DFT results

With DD-PBE0 on HSE06 geometries, we obtain for Sr on Hf's site next to W on Hf's site in monoclinic HfO2 (space group P21/c) (charge +1, spin 1/2, about C1 symmetry, nucleus: W with 7 O at 1.80 to 2.24 Å, part of the defect, 3.87 Å from the atom with the most spin) (remark: transition-metal guests' couplings missed their lab check; this charge is never the stable one; the isotropic part lacks core polarization) a b(¹⁸³W) (hyperfine tensor with A∥ = a + 2b) of 0.04 MHz.

Calculations on a W–Sc defect pair (WHf–ScHf) in HZO (space group Pc) (polar orthorhombic phase, Hf and Zr in alternate (001) planes, charge 0, spin 1/2, about C1 symmetry, nucleus: W with 7 O at 1.94 to 2.23 Å, part of the defect and with the most spin) with DD-PBE0 on HSE06 geometries (remark: transition-metal guests' couplings missed their lab check; the orbital term is left out, and may be large; the isotropic part lacks core polarization) yield a b(¹⁸³W) (hyperfine tensor with A∥ = a + 2b) of -35.4 MHz.

With PBEsol on HSE06 geometries, we obtain for a W–Mg defect pair (WIn–MgZn) in IGZO (space group P2/m) (Ga and Zn ordered in rows, charge +1, spin 1, on the In site with 6 O at a mean 2.19 Å, about C1 symmetry, nucleus: W with 6 O at 2.02 to 2.12 Å, part of the defect and with the most spin) (remark: transition-metal guests' couplings missed their lab check; sensitive to the k-mesh; rough, as it's sensitive to the k-mesh; the orbital term is left out, and may be large; the isotropic part lacks core polarization) a b(¹⁸³W) (hyperfine tensor with A∥ = a + 2b) of 15.4 MHz.